Computed values

monoclinic HfO₂ in P2₁/c, monoclinic, Va_{O}-Hᵢ pair, charge -2, spin 1/2, on the O site with 4 Hf at a mean 2.20 Å, about C1 symmetry, nucleus: Hf with 1 H at 1.96 Å and 6 O at 2.10 to 2.31 Å, 3.22 Å from the atom with the most spin by HSE06 (remark: hardly checked against measurements for such a metal; the orbital term is left out, and may be large; the isotropic part lacks core polarization) => isotropic ¹⁷⁷Hf hyperfine coupling a 10.9 MHz, axial ¹⁷⁷Hf hyperfine coupling b (A∥ = a + 2b) 5.53 MHz
isolated system of one neutral carbon atom and one neutral krypton atom, lowest-energy electronic solution found, vs. two non-interacting atoms by scalar-relativistic MP2 (remark: not checked against measurements) => interaction energy (0.125 Å apart) 10187.4 eV, interaction energy (0.15 Å apart) 7341.4 eV, interaction energy (0.2 Å apart) 4224.0 eV, interaction energy (0.25 Å apart) 2712.0 eV, interaction energy (0.3 Å apart) 1861.3 eV, interaction energy (0.35 Å apart) 1289.5 eV
H₂O₂ adsorbate on a hydroxylated Y₂O₃(111) surface (bixbyite structure) with a bridging OH coverage of 3.1 per nm², undissociated, 0.52 molecules/nm² by r²SCAN+rVV10 (remark: not checked against measurements; at best metastable, as a reacted form is lower in r2SCAN+rVV10; a bond of the surface opens) => adsorption energy (negative if bound) -1.50 eV
a shorted capacitor of tetragonal (P4mm) PbTiO3 (001) between Cu(001) electrodes, 17 cation planes thick, ending in PbO, fcc Cu strained to fit the film, abrupt single-domain model, at the interface that the polarization points toward by r²SCAN+rVV10 (remark: not checked against measurements; the electrode is strained by up to 8.7%) => distance from the film's outermost cations to the electrode's first plane 2.47 Å, buckling of the electrode's first plane 0.20 Å, Bader charge of the nearer half of the electrode -0.75 e/nm², mean Bader charge of the film's outermost O -1.19 e, greatest height of the film's O beyond its outermost cations -0.34 Å
VSi₂ in P6₂22, hexagonal, exchange of a host V atom with a neighboring V vacancy, 3.09 Å hop along (0.5, 0, -0.33) in fractional coordinates by r²SCAN + a wind-force scattering model (remark: this method missed its lab check; rough, as the atom's moment jumps along the path; not relaxed in its magnetic state; its sign is often wrong in transition metals) => electron-wind coefficient K, the wind's effective charge times the resistivity (negative if pushed along the electron flow) (current along the jump) -135 μΩ cm, electron-wind coefficient K, the wind's effective charge times the resistivity (negative if pushed along the electron flow) (current along c) -18 μΩ cm, electron-wind coefficient K, the wind's effective charge times the resistivity (negative if pushed along the electron flow) (current across c) -236 μΩ cm
Cu(iPr-amd) adsorbed on Al-terminated θ-CuAl2(001), iPr-amd: N,N'-diisopropylacetamidinate by detailed balance with unit sticking on rev-vdW-DF2 (remark: this method missed its lab check on binding energies) => log10 of the desorption rate constant in s⁻¹ (200 °C) -25.0, log10 of the desorption rate constant in s⁻¹ (300 °C) -17.2, log10 of the desorption rate constant in s⁻¹ (400 °C) -11.7
adsorbed H atom on an isolated single layer of 2D antimony in the buckled honeycomb phase by dielectric-dependent range-separated hybrid r²SCAN (remark: such values missed their lab check) => transition level above valence band (+1/0) 0.87 eV, transition level below conduction band (+1/0) 1.65 eV, transition level relative to the vacuum level (+1/0) -4.76 eV, transition level above valence band (0/-1) 1.72 eV, transition level below conduction band (0/-1) 0.81 eV, transition level relative to the vacuum level (0/-1) -3.91 eV
cleavage of the Ag(C₂H₄)–Cl bond in gas-phase AgCl(C₂H₄) by ωB97M-V//ωB97X-D3(BJ) (remark: not checked against measurements) => bond dissociation energy at 0 K 4.30 eV
CoCp2 adsorbed on bare Ti(0001), undissociated, 0.84 molecules/nm² by r²SCAN+rVV10 (remark: partly dissociated, with a bond stretched by over 18%; may include a change of the slab's magnetic state; the slab's magnetism is unchecked; the slab's magnetism is probably much exaggerated; some Bader basins are ill defined) => net Bader charge on the adsorbate -3.38 e
Pb₂ZrTiO₆ in R3m, rhombohedral, point defect Ni_{Pb}, substitutional site 3a, coordination number 9 with O ligands, mean bond length at the site 2.77 Å by HSE06 (remark: this charge state isn't settled) => distance from the Ni atom to its nearest neighbour, O (charge -2) 2.05 Å, displacement of the Ni atom from the lattice site (charge -2) 1.55 Å
bare Cu(111) surface, reaction C4H10N* + H2 → BuNH2 + H* at a full inhibitor layer of butylamine (bound by BuNH2 → C4H10N* + ½ H2; 6.1 per nm²), 10 Pa gas pressure, 1.48 nm² cell by transition-state theory on optB88-vdW//r²SCAN+rVV10 (remark: r2SCAN+rVV10 missed its lab check on layers' densities and losses; with estimated vibrations) => Arrhenius activation energy of desorption of the gaseous product (250 °C) 0.95 eV, log10 of the rate constant of desorption of the gaseous product in s⁻¹ (250 °C) 9.2
the gas-phase ion-pair formation e⁻ + Ru(allyl)(CO) → Ru(CO)⁺ + allyl⁻ + e⁻ by PBE0-D3(BJ)//ωB97X-D3(BJ) (remark: not checked against measurements) => thermochemical threshold energy at 0 K 10.00 eV